Computed values

Zr2WMo3 (space group R-3m) | DFT (PBEsol) | average DOS within approximately ±0.4 eV of the Fermi level 0.588 states/eV per atom
(110) tetragonal Mg-Nb-Pd compound Mg4NbPd5 surface (space group P4/mmm), d_slab = 8.3 Å | HSEsol | computed band-gap energy 0.00 eV